DFT results

Compound, Case, Functional, Remark, Result
anatase TiO2, "(001) film clamped to the lattice of LaNiO3, space group I41/amd, the ideal anatase cell's axes a ≤ b, single domain at 0 K and fixed strain", r2SCAN+rVV10 with PBEsol's Born charges and ε∞, this method missed its lab check, avg. static dielectric constant κ 56.6; out-of-plane static dielectric constant 27.4; zero-frequency relative permittivity along a 71.3; static permittivity εb 71.3; static dielectric tensor component εcc 27.4
dimerized Si(100)-(2×1) with one terminal Si-H bond per dimer atom, "etch step (*Si)2(*SiH)SiH + HCl(g) → (*Si)(*SiH)SiHCl + *SiH (HCl breaking the Si-Si back bond; biaxially strained by +2%), A_cell = 1.23 nm²", transition-state theory on RPBE//r2SCAN+rVV10, r2SCAN+rVV10 missed its lab check on barriers, log10 of the elementary-step rate per free surface site in s⁻¹ from the gas at p = 1 Torr and T = 25 °C -24.3; log10 of the elementary-step rate per free surface site in s⁻¹ from the gas at p = 1 Torr and T = 250 °C -12.5; log10 of the elementary-step rate per free surface site in s⁻¹ from the gas at p = 1 Torr and T = 600 °C -6.1
isolated neutral Na–Al atom pair, "CM-frame energies, classical scattering off the repulsive wall of the lowest electronic state found", scalar-relativistic CCSD(T), not checked against measurements, diffusion cross-section Q⁽¹⁾ at E = 100 eV 2.31 Å²; diffusion cross-section Q⁽¹⁾ at E = 300 eV 1.31 Å²; diffusion cross-section Q⁽¹⁾ at E = 1000 eV 0.529 Å²; diffusion cross-section Q⁽¹⁾ at E = 3000 eV 0.211 Å²
low-density amorphous InGaZnO₄ (5.24 g/cm³), "O atom (bonded to 2 In, 1 Ga and 1 Zn at 1.88 to 2.21 Å), undefected host, quenched structure no. 3", r2SCAN with semicore states, such values missed their lab check; a learned potential made the glass, ¹⁷O C_Q 2.88 MHz
gaseous V(CF3)Cl3, -, ωB97M-V//PBE0-D3(BJ), -, ground-state spin multiplicity 2
Be-doped polar orthorhombic ZrO₂ (Pca2₁) with Be on 3.12% of cation sites and charge-compensating vacancies on 1.56% of O sites, "(001) thin film under 0% epitaxial strain, equal biaxial, one Zr₃₁BeO₆₃ SQS supercell, single-domain, Cartesian 1 along the longest lattice vector of the polar cell, 3 along +P with fluorite as the zero of polarization", PBEsol, not checked against measurements, piezoelectric tensor element e33 -1.95 C/m2; piezoelectric tensor element e31 -1.39 C/m2; piezoelectric tensor element e32 -1.90 C/m2; piezoelectric tensor element e15 0.01 C/m2; piezoelectric tensor element e24 0.76 C/m2
rutile TiO₂ supercell (8 formula units) with 6 Zr substituting for Ti, "one SQS supercell relaxed to zero stress, Cm symmetry, parent rutile axes, a ≤ b", PBEsol, not checked against measurements, unit-cell dimension a 4.801 angstrom; lattice parameter b 4.801 angstrom; lattice constant c 3.167 angstrom; volume per formula unit 36.49 Å³; largest departure of a unit-cell angle from 90° 0.5 deg
zincite (zinc monoxide), "S_{O}-V_{O} complex, charge +2, atom: O with 4 Zn at 1.90 to 2.07 Å, 3.2 Å from the defect", PBEsol ΔSCF on r2SCAN geometries, such values missed their lab check, binding-energy shift of the O 1s photoemission peak from its position in the defect-free material 0.90 eV